Calculated properties

With LDA, we obtain for a Sb atom occupying a Ge lattice site in Si₂CGe in P-4m2 (1/8 substitution) a density of states within about 0.4 eV of the Fermi energy of 0.147 states/eV per atom.

Calculations on a neutral vacancy on the Ti sublattice (next to 4 C and 2 N) in Ti₂CN in P-1 (supercell of 32 atoms) with PBEsol yield a density of states within about 0.4 eV of the Fermi energy of 0.238 states/eV per atom.

Calculations on a Hf atom occupying a Th lattice site in ThCr₂Si₂ in I4/mmm (1/5 substitution) with r2SCAN yield a density of states within about 0.4 eV of the Fermi energy of 0.487 states/eV per atom, a total magnetization of the cell of 0.000 μB and a maximum atom-resolved spin moment of 2.706 μB.

Calculations on a neutral vacancy on the Nb sublattice in Nb₂CAs MAX phase (supercell of 32 atoms) with PBEsol yield a density of states within about 0.4 eV of the Fermi energy of 0.298 states/eV per atom.

Calculations on AgCuAl₂ in P2/m (biaxially strained by +2.4% in the ordered crystal's own (001) plane) with r2SCAN yield a density of states within about 0.4 eV of the Fermi energy of 0.298 states/eV per atom.

With revPBE, we obtain for a Sb atom occupying a Si lattice site (site 2 of 3) in ZrTi₃Si₃Ge in Pm (with 16.7% antimony and +2.4% equibiaxial strain parallel to (001) in the ordered crystal's frame) a density of states within about 0.4 eV of the Fermi energy of 0.529 states/eV per atom.

Calculations on a F atom occupying a N lattice site (next to 3 Ti and 3 Zr) in HfZrTiN₃ in P3m1 (1/12 substitution) with PBEsol yield a density of states within about 0.4 eV of the Fermi energy of 0.381 states/eV per atom.

With LAK, we obtain for a neutral Nb antisite on the Si site (site 1 of 3) in NbSi₃C₄ in R3m (supercell of 32 atoms) (remark: doubtful: the average over energy may be far from the value at the Fermi level itself, and can even change the other way) a density of states within about 0.4 eV of the Fermi energy of 0.260 states/eV per atom.

With PBEsol, we obtain for a neutral Sn vacancy in GeSiCSn in P3m1 (36-atom cell) a density of states within about 0.4 eV of the Fermi energy of 0.199 states/eV per atom.

Calculations on L10 PdAu in P4/mmm with r2SCAN (remark: doubtful) yield a density of states within about 0.4 eV of the Fermi energy of 0.627 states/eV per atom.

Calculations on C substituting for N (next to 6 W) in TaW2N3 in Amm2 (under -1.5% of biaxial strain in the (100) plane ({0001} on the underlying hexagonal axes), 16.7% C) with PBE yield a density of states within about 0.4 eV of the Fermi energy of 0.339 states/eV per atom.

Calculations on a Hg atom occupying an Al lattice site (site 1 of 6) in Pt₃NiAl₆ in P3m1 (doped with 4.17% mercury) with PBE yield a density of states within about 0.4 eV of the Fermi energy of 0.224 states/eV per atom.

Calculations on SrGa4 in I4/mmm with PBE yield a density of states within about 0.4 eV of the Fermi energy of 0.262 states/eV per atom.

Calculations on a Cl atom occupying a Se lattice site (site 1 of 3) in SnPtSSe₃ in P3m1 (1/12 substitution) with optB88-vdW (remark: doubtful) yield a density of states within about 0.4 eV of the Fermi energy of 0.224 states/eV per atom.

Calculations on HfTaCN in R3m with LDA yield a density of states within about 0.4 eV of the Fermi energy of 0.282 states/eV per atom.

With LAK, we obtain for Ta₄NbC₅ in C2/m a density of states within about 0.4 eV of the Fermi energy of 0.310 states/eV per atom.